DFT results

r2SCAN run on an extra Ru atom in amorphous Al2SiO5, charge +2, mean over cells' lowest sites (remark: this method missed its lab check; a learned potential made the glass) finished: minimum interatomic distance to Ru = 2.02 Å
RPBE run on Ni [Fm-3m], Ru on Ni's site at the 1/2⟨110⟩ edge dislocation, Burgers vector 1/2⟨110⟩, line along ⟨112⟩, glide plane (111), one defect per 8.7 Å of line finished: shortest interatomic distance to Ru in the bulk crystal = 2.53 Å, Lowdin charge of Ru, bulk = -0.17 e, Hirshfeld-projected atomic moment of ruthenium at a bulk site, away from the dislocation = 0.85 Bohr magnetons
r2SCAN run on Ru dissolved interstitially in low-k organosilicate glass (SiCOH) with two CH3 groups for every three Si, net charge 0, mean of per-cell minimum-energy sites (remark: this method missed its lab check; the glass is a bond-switching model) finished: minimum interatomic distance to Ru = 1.54 Å
r2SCAN run on Ru atom dissolved interstitially in amorphous HfSiO₄, net charge -1, mean of per-cell minimum-energy sites (remark: this method missed its lab check; a learned potential made the glass) finished: minimum interatomic distance to Ru = 2.05 Å
r2SCAN run on Ru atom dissolved interstitially in amorphous Ta₂O₅, net charge +4, mean of per-cell minimum-energy sites (remark: this method missed its lab check; a learned potential made the glass) finished: minimum interatomic distance to Ru = 1.89 Å
r2SCAN run on Ru atom dissolved interstitially in amorphous LaAlO₃, net charge -1, mean of per-cell minimum-energy sites (remark: this method missed its lab check; a learned potential made the glass) finished: minimum interatomic distance to Ru = 2.04 Å
r2SCAN run on Ru atom dissolved interstitially in amorphous HfAl₂O₅, net charge +4, mean of per-cell minimum-energy sites (remark: this method missed its lab check; a learned potential made the glass) finished: minimum interatomic distance to Ru = 1.81 Å
PBEsol run on elemental tantalum [Im3̄m, #229], Ru_Ta at the 1/2⟨111⟩ screw dislocation, b = 1/2⟨111⟩, line direction ⟨111⟩, defect spacing of 8.5 Å along the line finished: shortest interatomic distance to Ru in the bulk crystal = 2.78 Å, Lowdin charge of Ru, bulk = 0.18 e
r2SCAN run on Ru atom dissolved interstitially in amorphous MgSiO₃, net charge +2, mean of per-cell minimum-energy sites (remark: this method missed its lab check; a learned potential made the glass) finished: minimum interatomic distance to Ru = 2.02 Å
r2SCAN run on Ru atom dissolved interstitially in amorphous Ga₂O₃, net charge -1, mean of per-cell minimum-energy sites (remark: this method missed its lab check; a learned potential made the glass; charge or spin leaves the guest in some cells) finished: minimum interatomic distance to Ru = 1.96 Å
r2SCAN run on an extra Ru atom in amorphous SiBCN with 8% H, charge +3, mean over cells' lowest sites (remark: this method missed its lab check; the glass is a bond-switching model; the guest binds to a flaw of the glass in some cells; charge or spin leaves the guest in some cells) finished: minimum interatomic distance to Ru = 2.04 Å
r2SCAN run on extra ruthenium atom in organosilicate glass (SiCOH) with one methyl group per three Si, net charge -1, mean of per-cell minimum-energy sites (remark: this method missed its lab check; the glass is a bond-switching model) finished: minimum interatomic distance to Ru = 1.73 Å
r2SCAN run on Ru atom dissolved interstitially in amorphous Si₃N₄, net charge 0, mean of per-cell minimum-energy sites (remark: this method missed its lab check; a learned potential made the glass; the guest binds to a flaw of the glass in some cells) finished: minimum interatomic distance to Ru = 2.09 Å
r2SCAN run on Ru atom dissolved interstitially in amorphous Zr₂Al₂O₇, net charge +4, mean of per-cell minimum-energy sites (remark: this method missed its lab check; a learned potential made the glass) finished: minimum interatomic distance to Ru = 1.88 Å
PBEsol run on copper [Fm3̄m, #225], Ru solute substituting for Cu at the edge dislocation with Burgers vector 1/2⟨110⟩, 1/2⟨110⟩(111) slip system, dislocation line along ⟨112⟩, one defect every 8.7 Å along the dislocation finished: shortest interatomic distance to Ru in the bulk crystal = 2.54 Å, Lowdin charge of Ru, bulk = -0.50 e